DFT results

| crystal | space group | system | method | remark | highest Γ-point phonon frequency [1/cm] |
|---|---|---|---|---|---|
| Nb4Pt3Rh | Pmmm | - | HSE06 hybrid DFT | without LO-TO splitting | 255 |
| Ca3Au2Mg2Sb4 | P-3m1 | - | MACE-MPA-0 (machine-learned potential) | without LO-TO splitting | 234 |
| La4SbTe3 | Cmmm | - | PET-MAD-S 1.6 (machine-learned potential) | without LO-TO splitting | 142 |
| Bi2BaO6 | P-31m | - | MACE-MPA-0 (machine-learned potential) | without LO-TO splitting | 580 |
| Zn3Pt4Ag | I4/mmm | - | MACE-MPA-0 (machine-learned potential) | without LO-TO splitting | 189 |
| Zr5Rh4Co | P4/mmm | - | PET-OMat-S (machine-learned potential) | without LO-TO splitting | 201 |
| CH6F6N3As | R-3m | at 4.5 GPa | HSE06+D3(BJ) | without LO-TO splitting | 3760 |
| Ni4Co5Al | P3m1 | - | SevenNet-0 (machine-learned potential) | without LO-TO splitting | 404 |
| TiW4Nb2Ta | R-3m | - | MACE-MPA-0 (machine-learned potential) | without LO-TO splitting | 286 |
| BeNa2F4 | I-42m | - | SevenNet-0 (machine-learned potential) | without LO-TO splitting | 776 |
| Ba3SrFe2O9 | P-3m1 | - | DFT (PBEsol) | without LO-TO splitting | 750 |
| AuAsSe4 | C2/c | - | SevenNet-l3i5 (machine-learned potential) | doubtful: it relaxed to a cell whose proportions differ from the given one's by over 8%; without LO-TO splitting | 231 |
| Au3V | Pm-3m | - | HSE06 hybrid DFT | without LO-TO splitting | 169 |
| LaLi3Al2 | P6/mmm | - | PET-MAD-S 1.6 (machine-learned potential) | without LO-TO splitting | 449 |
| TiSiC2 | P6_3mc | using the HfSiC2 cell parameters | DFT (PBEsol) | without LO-TO splitting | 683 |
| SnMgCu2S2Se2 | C2 | - | PET-OMAD-S (machine-learned potential) | without LO-TO splitting | 342 |
| Cu6MnMo | P-6m2 | - | MACE-MPA-0 (machine-learned potential) | not the ground state; without LO-TO splitting | 232 |
| Be2SnSiPAs3 | P1 | - | PET-OMat-S (machine-learned potential) | without LO-TO splitting | 564 |
| AuCu3-type uranium trialuminide | - | +1.5% axial strain in the [001] direction | SevenNet-0 (machine-learned potential) | not the ground state; without LO-TO splitting | 238 |
| PbGaV4 | P4/mmm | - | PET-MAD-S 1.6 (machine-learned potential) | without LO-TO splitting | 317 |
| Rb2TeCl4Br2 | I4/mmm | - | PET-MAD-S 1.6 (machine-learned potential) | without LO-TO splitting | 273 |
| Zn2MgSi2O7 | P-421m | - | DFT (PBEsol) | without LO-TO splitting | 1028 |
| Na2Se5 | C2/m | - | WC | without LO-TO splitting | 224 |
| Sc2Pt6B | Fm-3m | - | DFT (PBEsol) | without LO-TO splitting | 603 |